Formula & Space group & Case & Theory & Remark & Lowest q = 0 optical phonon frequency ν$_{opt}$ (minus sign if imaginary) [cm^-1] \\
\hline
Mg$_4$PdCu$_3$ & P4/mmm & - & DFT-PBEsol & - & 45.69 \\
Au$_7$Cu & I4/mmm & - & SevenNet-l3i5 (machine-learned potential) & - & 44.96 \\
ScTa$_2$In$_4$ & I4/mmm & - & DFT-PBEsol & - & 68.87 \\
CaNi$_4$In$_2$Sn & R-3m & - & DFT-PBEsol & - & 65.69 \\
Sr$_3$GeS & Pm-3m & - & PBEsol+SOC & - & -46.66 \\
TiPtNi$_2$Ge$_2$ & P4mm & - & PET-OMat-S (machine-learned potential) & - & 66.87 \\
ZrMnRhGe & F-43m & - & DFT-PBEsol & - & 181.8 \\
PtAuAs$_2$ & P-3m1 & - & PET-OMat-S (machine-learned potential) & - & 18.75 \\
Cs$_4$KCuO$_2$S & P4/mmm & - & SevenNet-l3i5 (machine-learned potential) & - & -48.37 \\
SrBiPO$_6$ & P312 & - & SevenNet-0 (machine-learned potential) & - & 86.80 \\
PdAuAg2 & P-3m1 & - & MACE-MPA-0 (machine-learned potential) & - & 87.02 \\
RuCuO$_3$ & R-3 & - & DFT-PBEsol & - & -165.4 \\
FeRhNi$_2$ & P4/mmm & - & PET-OMat-S (machine-learned potential) & - & 161.8 \\
BaAgNaSe$_2$ & Cmme & - & HSE12+SOC & - & -106.0 \\
HfZrSi2 & P4/mmm & - & SevenNet-l3i5 (machine-learned potential) & - & 80.90 \\
BaCu2Si & P63/mmc & - & PET-OMAD-S (machine-learned potential) & - & 32.08 \\
C14H8S6 & P21/c & at 1 GPa & r2SCAN+D3(BJ) & - & 17.38 \\
MgMn$_3$Te$_4$ & P-43m & - & PET-OMat-S (machine-learned potential) & not the ground state & 47.37 \\
CdMg2S2Se & R3m & - & DFT-r2SCAN & - & 46.49 \\
NiRu$_6$Al & P4/mmm & - & MACE-MPA-0 (machine-learned potential) & - & 74.06 \\
K$_2$SnAs$_2$ & Ibam & - & DFT-PBEsol & - & 43.81 \\
VRuGa & P6$_3$/mmc & - & DFT-HSE06 & - & -132.3 \\
InLaAu$_2$Zn$_2$ & C2/m & - & SevenNet-l3i5 (machine-learned potential) & - & 27.49 \\
Pb$_3$ZnSe$_4$ & R-3m & - & GFN1-xTB (tight binding) & - & -32.88 \\